First-principles data

Ga2TeSe (space group P63mc), +3% biaxial strain in the (0001) plane; LDA; strain-induced change in total energy 13.08 meV atom⁻¹; average in-plane stress (σxx + σyy)/2 (tensile > 0) 2.636 GPa
Mo₄SSe₃Te₄ (space group Pm), -0.8% uniaxial strain along [010]; HSE06@PBE; computed energy band gap 0.85 eV